According to r²SCAN, an O atom (bonded to 3 In and 1 Zn; 2.61 Å from the defect) at an O vacancy holding one H (charge +1; as H on metal; the missing O was bonded to 2 In and 1 Ga; nearest metals Ga at 1.9 Å, In at 2.3 Å, In at 2.6 Å, Zn at 2.8 Å and In at 3.1 Å) in melt-quenched amorphous InGaZnO4 (quench rate 270 K/ps) (remark: such values missed their lab check; a learned potential made the glass; the sign means little, as η is near 1) has a nuclear quadrupole coupling constant C_Q of ¹⁷O of -2.59 MHz and an asymmetry parameter η of the electric field gradient tensor of 0.94.